{"formula": "V2ZnO6", "sg": "C2/c, monoclinic", "xc": "r2SCAN+U", "elastic shear modulus [GPa]": 29, "E [GPa]": 77}
{"formula": "In3CdZr2", "sg": "Cmmm, orthorhombic", "xc": "r²SCAN", "elastic shear modulus [GPa]": 53, "E [GPa]": 133}
{"formula": "SnSc3B", "sg": "Pm-3m, cubic", "xc": "r2SCAN+rVV10", "elastic shear modulus [GPa]": 76, "E [GPa]": 178}
{"formula": "melilite-type MnEu2Si2O7", "xc": "r²SCAN", "elastic shear modulus [GPa]": 36, "E [GPa]": 95}
{"formula": "Ga15NiCu16Se24S8", "sg": "P1, triclinic", "xc": "r²SCAN", "elastic shear modulus [GPa]": 34, "E [GPa]": 88}
{"formula": "GaMgAg2F7", "sg": "Imma, orthorhombic", "xc": "r²SCAN", "elastic shear modulus [GPa]": 31, "E [GPa]": 82}
{"formula": "ScO", "sg": "Pmmn, orthorhombic", "xc": "PBEsol", "elastic shear modulus [GPa]": 55, "E [GPa]": 144}
{"formula": "AlFeLi2O4", "sg": "C2221, orthorhombic", "xc": "r2SCAN+U", "elastic shear modulus [GPa]": 41, "E [GPa]": 108}
{"formula": "Sc6AsS3", "sg": "C2/m", "xc": "r²SCAN", "elastic shear modulus [GPa]": 49, "E [GPa]": 122}
{"formula": "Nb3Ge2", "sg": "P4/mbm, tetragonal", "xc": "r²SCAN", "elastic shear modulus [GPa]": 96, "E [GPa]": 245}
{"formula": "MoSi", "sg": "P4/nmm, tetragonal", "xc": "r²SCAN", "elastic shear modulus [GPa]": 158, "E [GPa]": 387}
{"formula": "K2B4O5(OH)4·H2O", "sg": "P-1, triclinic", "xc": "r²SCAN", "elastic shear modulus [GPa]": 14, "E [GPa]": 37}
{"formula": "CrYB4", "sg": "Pbam, orthorhombic", "xc": "r2SCAN+rVV10", "elastic shear modulus [GPa]": 215, "E [GPa]": 478}
{"formula": "SrGaGe2", "sg": "Cmcm", "xc": "r²SCAN", "elastic shear modulus [GPa]": 12, "E [GPa]": 34}
{"formula": "A15 Mo3Ge", "sg": "Pm-3n, cubic", "xc": "r²SCAN", "elastic shear modulus [GPa]": 127, "E [GPa]": 327}
{"formula": "Pr3GeCl3", "sg": "I4132", "xc": "r2SCAN+rVV10", "elastic shear modulus [GPa]": 21, "E [GPa]": 54}